Simulation summary

Compound, Symmetry, System, Method, Remark, Surface energy [J/m²]
rhombohedral Pt3Ni4, "R-3m, No. 166", "(11-20)-oriented surface, 5.3 Å film", r2SCAN meta-GGA, -, 2.1
monoclinic Ca3Pd2Au7, "C2/m, No. 12", "(100)-oriented surface, 4.5 Å film", HSE06 hybrid DFT, doubtful: it includes the strain energy of another functional's geometry, 0.8
orthorhombic IrRh, "Pmmn, No. 59", "(110)-oriented surface, 11.0 Å film", r²SCAN+SOC, -, 2.4
orthorhombic Y2AgSe, "Cmcm, No. 63", "(001)-oriented surface, 8.3 Å film", HISS, doubtful: it includes the strain energy of another functional's geometry, 1.0
orthorhombic ordered Ba0.5Sr0.5Ge, "Pmc21, No. 26", "(010)-oriented surface, 18.8 Å film", r2SCAN meta-GGA, -, 0.7
half-Heusler ZrNiGe, -, "(110)-oriented surface, 4.1 Å film", MACE-MPA-0 (machine-learned potential), -, 1.8
ZnIr2Sn2, P-3m1, "(10-10) surface, 11.3 Å film", r²SCAN+rVV10, -, 1.9
tetragonal IrRh2Al3, "P4/mmm, No. 123", "(110)-oriented surface, 8.4 Å film", r²SCAN+SOC, doubtful: it includes the strain energy of another functional's geometry, 2.1
rhombohedral IrPd2Sn4, "R-3m, No. 166", "(10-11)-oriented surface, 10.8 Å film", HSE06 hybrid DFT, doubtful: it includes the strain energy of another functional's geometry, 0.9
orthorhombic CsGaP, "Immm, No. 71", "(100)-oriented surface, 5.8 Å film", r²SCAN+D3(BJ)-ATM+SOC, doubtful: it includes the strain energy of another functional's geometry, 0.8
CsPbBiCl6, P312, "(11-20) surface, 7.3 Å film", DFT (PBEsol), -, 0.1
AlB2-type YB2, -, "(10-11)-oriented surface, 11.4 Å film", DFT-LDA, doubtful: it includes the strain energy of another functional's geometry, 2.1
triclinic Lu4Hf3O12, "P-1, No. 2", "(010)-oriented surface, 12.1 Å film", r2SCAN meta-GGA, -, 1.5
trigonal HfZrNb2N4, "P3m1, No. 156", "(11-20)-oriented surface, 7.6 Å film", PET-MAD-S 1.6 (machine-learned potential), -, 2.7
hexagonal Cd3S2Te, "P63mc, No. 186", "(10-10)-oriented surface, 11.1 Å film", DFT (PBEsol), -, 0.2
tetragonal In2GaTe2Se, "I4mm, No. 107", "(100)-oriented surface, 6.3 Å film", r²SCAN+D4, -, 0.4
monoclinic Au6Ag2Zn3, "C2/m, No. 12", "(100)-oriented surface, 13.9 Å film", HSE06 hybrid DFT, doubtful: it includes the strain energy of another functional's geometry, 1.0
tetragonal Ti2FePtSb2, "I-42d, No. 122", "(110)-oriented surface, 4.3 Å film", DFT-LDA, doubtful: it includes the strain energy of another functional's geometry, 1.8
tetragonal YTi2Co3, "P4/mmm, No. 123", "(110)-oriented surface, 4.2 Å film", r²SCAN+rVV10, -, 1.8
cubic La6CSb2, "Fm-3m, No. 225", "(111)-oriented surface, 11.5 Å film", r2SCAN meta-GGA, -, 0.6
orthorhombic Ag5Al, "Cmmm, No. 65", "(010)-oriented surface, 18.1 Å film", PET-MAD-S 1.6 (machine-learned potential), -, 1.0
orthogersdorffite (NiAsS), -, "(010)-oriented surface, 11.2 Å film", BEEF-vdW, doubtful: it includes the strain energy of another functional's geometry, 0.6
tetragonal Sc4RhPd3, "P4/mmm, No. 123", "(110)-oriented surface, 9.1 Å film", DFT-LDA, doubtful: it includes the strain energy of another functional's geometry, 1.6
Mg2ZnS2Se, Cmc21, "(100) surface, 17.9 Å film", PET-MAD-S 1.6+D3(BJ) (machine-learned potential), -, 0.8